Compound  Space group  measured  Theory  Remark  Formation energy [eV per atom]
ScRhAuSn  I-4m2  -  RPA@r2SCAN  -  -0.65
H1 Li3 Se1  No. 221  -  PET-MAD-S 1.6 (machine-learned potential)  -  -0.99
Au1 Rh1 V1  No. 107  -  RPA@r2SCAN  -  -0.20
ordered GeS0.4Se0.2Te0.4  No. 166  -  DFT-PBEsol  -  -0.17
Si1 V1  No. 198  -  DFT-HSE06  doubtful: it includes the strain energy of another functional's geometry  -0.52
Be1 Cu3 S4  No. 215  -  DFT-r2SCAN  -  -0.51
Al4 Ni8 Sc1 Ti2 Zr1  No. 139  -  DFT-PBEsol  -  -0.64
Ag3PO4  P-43m  Ag3PO4 (cubic, P-43n): formation enthalpy = -990 kJ/mol (298 K)  DFT-HSE06  doubtful: it includes the strain energy of another functional's geometry  -1.19
Co2 Pt1 Si3 Ti3  No. 8  -  DFT-r2SCAN  -  -0.46
Br4 Cl1 In1 Tl2  No. 107  -  DFT-HSE06  doubtful: it relaxed to a cell whose proportions differ from the given one's by over 8%  -1.03
Bi1 Fe2 Nb1 O6  No. 146  -  optB88-vdW  doubtful: it includes the strain energy of another functional's geometry  -1.81
Mn1 P2  No. 191  -  DFT-HSE06  not the ground state; doubtful: it includes the strain energy of another functional's geometry  0.50
Pt1 Se6 Ti2  No. 12  -  r2SCAN-L  doubtful: it includes the strain energy of another functional's geometry  -0.92
Au1 Ti3  No. 123  -  DFT-HSE06  doubtful: it includes the strain energy of another functional's geometry  -0.22
Au1 Ba1 Lu1 S2 Te1  No. 63  -  N12  doubtful: it includes the strain energy of another functional's geometry  -1.26
Al4 Co1 Cu3  No. 156  -  DFT-PBEsol  -  -0.13